DFT results

compound & symmetry & system & method & result \\
\hline
Hf4Co2Ni2Si5Ge3 & Cm & - & DFT-HSE06 & calculated energy gap 0.00 eV \\
TiO$_{2}$-II & Pbcn, No. 60 & substitutional indium on the titanium site (InTi), 1/16 substitution & DFT-r2SCAN & cell spin magnetic moment 0.950 μ_B; largest on-site spin moment 0.087 μ_B \\
La3Ga4Cl & I4/mcm & Se substituting for Cl, 1 in 4 & DFT-PBEsol & near-Fermi-level density of states (DOS, window half-width ≈ 0.4 eV) 0.401 states/eV per atom \\
Hf4AlC2Sb & P-6m2 & Bi substituting for Sb, 1 in 4 & DFT-r2SCAN & substitutional energy 0.75 eV \\